The band of the antisymmetric N-H stretch of weakly hydrogen-bonded NH2 bonded to Al (6 modes per cell) at the reacting site before the step N-H* + MoO2Cl2 → N-MoO2Cl* + HCl on AlN(10-10), with one NH2 on each top Al and one H on each top N (0.9 nm² cell) was studied in PBEsol, where its harmonic wavenumber (intensity-weighted mean) equals 3467 cm-1.
Within r2SCAN+rVV10//rev-vdW-DF2, scission of SiH3Cl* into SiH3* and Cl* on the (011) face of IrSi terminated by Si (axes b < a < c) (remark: the same calculation in rev-vdW-DF2 missed its lab check; no saddle, as the path falls straight to the products; further bonds break past the saddle; the top lies below the separated reactants or products) is found to have an energy of the proposed path's top above the adsorbed reactant of -0.03 eV and an energy of the proposed path's top relative to the gas-phase reactant of -0.49 eV.
the intermediate in the aqueous oxidation of the Ge-Ge bond of GeH(GeH3)(OH)-GeH3 (a cluster model of germanium) by H2O2 (3 further explicit waters, etchant at 1 mol/L, multistep oxidation; at this point: adduct) was studied in ωB97M-V/SMD//B3LYP-D4, where its Ge-Ge Wiberg bond order (bond to the leaving group) equals 0.96, its intrinsic atomic orbital charge on the central Ge equals 0.56 e and its intrinsic atomic orbital charge on the leaving Ge equals 0.25 e.
the gas-phase formation of ScHCl2 and AlH2Cl from ScCl3 and AlH3 via ligand exchange was studied in ωB97M-V//ωB97X-D3(BJ) (remark: not checked against measurements), where its reaction enthalpy at 298 K equals 51.3 kJ/mol, its Gibbs energy of reaction at 100 °C and 1 bar equals 41.6 kJ/mol, its Gibbs energy of reaction at 200 °C and 1 bar equals 38.5 kJ/mol, its Gibbs energy of reaction at 300 °C and 1 bar equals 35.2 kJ/mol and its Gibbs energy of reaction at 400 °C and 1 bar equals 31.9 kJ/mol.
Within rev-vdW-DF2 on r2SCAN+rVV10 geometries, the reaction Si-H + NH3 → Si-NH2 + H2 of one molecule with one Si-H bond in hydrogenated amorphous silicon carbonitride (SiCN:H) with 39% H (modelled as Si36N22C28H54) (mean over 3 typical bonds) (remark: the same calculation in r2SCAN+rVV10 missed its lab check on reaction energies; the glass is a bond-switching model; at some sites it includes a lasting rearrangement of the glass) is found to have a reaction energy (from the free gas and the empty glass, with the by-product removed to the gas, negative if favourable) of -0.37 eV.
The Va_Al defect in Al2Y (Fd-3m) was studied in r2SCAN + dilute-defect thermodynamics with r2SCAN vibrations (remark: this method missed its lab check on diffusion in compounds), where its log10 of the equilibrium concentration per lattice site at 400 °C (stoichiometric crystal) equals -12.0, its log10 of the equilibrium concentration per lattice site at 400 °C (0.2 at.% excess Al) equals -15.2 and its log10 of the equilibrium concentration per lattice site at 400 °C (0.2 at.% excess Y) equals -8.4.
Within ωB97M-V//r2SCAN+rVV10, the reaction HfH* + 3 F* → Hf vacancy + HfHF3(g) at a top Hf atom (originally bonded to 5 F and 1 O) on amorphous HfO2 with 6.7 F per nm² (1.19 nm² cell) (remark: not checked against measurements; one patch of a glass that a learned potential made; the surface is metastable, as it has a lower form) is found to have a desorption energy of the etch product of 4.44 eV.
Mg and Si co-doped wurtzite AlN (12.5% and 12.5% of cation sites, respectively) (stress-free, one quasi-random Al36Mg6Si6N48 cell) was studied in r2SCAN+rVV10, where its density equals 3.239 g/cm³, its effective polar phonon frequency (perpendicular to c) equals 656 cm-1 and its effective polar phonon frequency (along c) equals 609 cm-1.
the unimolecular decomposition AsOF⁻ → F⁻ + AsO in vacuum was studied in ωB97M-V//ωB97X-D3(BJ) (remark: not checked against measurements), where its dissociation energy at 0 K equals 2.80 eV.
the reaction Al(CH3)I* → Al(CH3)* + I* on Al-terminated θ-CuAl2(001) was studied in r2SCAN+rVV10//rev-vdW-DF2 (remark: the same calculation in rev-vdW-DF2 missed its lab check), where its activation barrier from the adsorbed reactant equals 0.43 eV.
Cu5Sn2S7 (C2) (r2SCAN structure, axes b < c < a) was studied in LAK + Boltzmann transport with a constant relaxation time (remark: the same calculation in r2SCAN missed its lab check on Hall coefficients for a constant mean free path), where its ordinary weak-field Hall coefficient at 295 K (negative if electron-like) (averaged over directions) equals 13.7 ×10⁻¹⁰ m³/C.
Within HSE06 on r2SCAN geometries, a Zn atom (bonded to 5 O at 1.99 to 2.23 Å) in a-InGaZnO (In:Ga:Zn = 1:1:4) (defect-free, quenched sample 1) (remark: such values missed their lab check; a learned potential made the glass) is found to have a quadrupole coupling C_Q of ⁶⁷Zn of -14.5 MHz.
A C atom (in C4H9AlO; bonded to H, O and 2 C) of the adsorbed product of the step O-AlMe(OiPr)* + H → O-Al(OiPr)(CH2)* + H2 (earlier: AlMe2(OiPr) monomer binds at O-H and loses Me as CH4) on α-cristobalite SiO2 (101) with silanol number αOH = 4.9 nm⁻² (single silanols) (coverage 0.61 per nm²) was studied in HSE06 ΔSCF on r2SCAN+rVV10 geometries (remark: its lab check passed, but had no case like this; the product may have lower forms), where its core-level C 1s binding energy (from the vacuum level of the adsorbate-free surface, calibrated to one measured line) equals 291.81 eV.
Within TASK, oxygen vacancy with incorporated nitrogen near the interface between amorphous Al2O3 and the amorphous InGaZnO4 beneath it (1.4 Å into the amorphous Al2O3 from interface 2) (remark: one site in one model; the same calculation in HSE06 missed its lab check) is found to have a transition level above valence band of amorphous InGaZnO4 (0/-1) of 1.27 eV.
gaseous LaCl (name: lanthanum monochloride) was studied in ωB97M-V//ωB97X-D3(BJ), where its La 5d share of the extra electron's orbital in the relaxed anion equals 81 %, its La 6s share of the extra electron's orbital in the relaxed anion equals 11 %, its share of the extra electron's orbital in the relaxed anion that lies outside the free atoms' occupied shells equals 8 % and its root-mean-square radius of the extra electron's orbital in the relaxed anion equals 2.0 Å.
Mg and Si co-doped wurtzite GaN (16.7% and 16.7% of cation sites, respectively) ((0001) film at +2% biaxial strain, one quasi-random Ga32Mg8Si8N48 cell) was studied in PBEsol (remark: not checked against measurements), where its longitudinal sound speed along c at open circuit equals 7.93 km/s.